With r²SCAN with HSE06 band edges + a hydrogenic model with r²SCAN's band mass, we obtain for the Ag interstitial (Ag$_{\mathrm{i}}$) in zinc-blende AlP (remark: a lower state may be missing; less sure for a partly filled d or f shell) a trap level E$_{t}$ − E$_{v}$ (1+/0) of 2.23 eV and a trap depth E$_{c}$ − E$_{t}$ (1+/0) of 0.05 eV.
With PBEsol ΔSCF on r²SCAN+rVV10 geometries, we obtain for a Cl atom (bonded to W, and to 2 Rh of the surface; one of 2 alike) of intact adsorbed WCl5 on Rh(111) (clean surface) (adsorbed at an areal density of 1.01/nm²) (remark: not checked against measurements; includes a rearrangement of the slab; may be in another magnetic state; at best metastable, as a reacted form is lower) a ΔBE(Cl 2p3/2) vs. Cl bonded to H in HCl(g) (adsorbate-free surface work function Φ added) of -3.30 eV.
With PBEsol on HSE06 geometries, we obtain for the C–C complex (C$_{\mathrm{O}}$–C$_{\mathrm{O}}$) in monoclinic ZrO$_{2}$ in P2$_{1}$/c (charge +1, spin 1/2, on the O site with 3 Zr at a mean 2.09 Å and the O site with 3 Zr at a mean 2.09 Å, about C1 symmetry, nucleus: Zr with 6 O at 2.04 to 2.29 Å and 1 C at 2.36 Å, 3.27 Å from the atom with the most spin) a Voronoi atomic spin population ρ of 0.060 electrons.
With RPBE//rev-vdW-DF2, we obtain for the reaction H2O* + F* → HF* + OH* on Ir(100) (remark: a lower minimum lies just before the saddle; the top lies below the separated reactants or products) an E$_{act}$ vs. separately adsorbed reactants of -0.05 eV.